DFT results

## Co (P63/mmc), step along [1-210] (that of faces tilted towards (10-10)) on the (10-11) surface, unreconstructed, terrace ending in a close pair of planes, one layer high, from the vicinal (30-32) surface with terraces 12.5 Å wide, lowest-energy edge termination in PBEsol, whose least coordinated atom is Co with 8 neighbours
RPBE on rescaled PBEsol geometries results
remark: such dipoles came out smaller than the few measured ones
electric dipole moment of one repeat length of step (positive for work function change ΔΦ < 0): 0.024 D

## MoSi2, step edge parallel to [1-10] between (110) terraces, C11b structure, unreconstructed, one layer high, from the vicinal (3 3 -2) surface with terraces 11.7 Å wide, second lowest-energy edge termination in PBEsol at midway chemical potentials, whose least coordinated atom is Si with 5 neighbours, stoichiometric
LDA on rescaled PBEsol geometries results
remark: such dipoles came out smaller than the few measured ones
electric dipole moment of one repeat length of step (positive for work function change ΔΦ < 0): -0.230 D